DFT results

Task: estimate the r2SCAN+rVV10//rev-vdW-DF2 result for SiH2F2 adsorbed on the Mo (110) facet (remark: the same calculation in rev-vdW-DF2 missed its lab check on binding energies; some starts fell apart, so it may be short-lived).
Answer: harmonic-oscillator adsorption free energy at 10 Pa, 200 °C -1.22 eV, harmonic-oscillator adsorption free energy at 10 Pa, 300 °C -0.97 eV and harmonic-oscillator adsorption free energy at 10 Pa, 400 °C -0.72 eV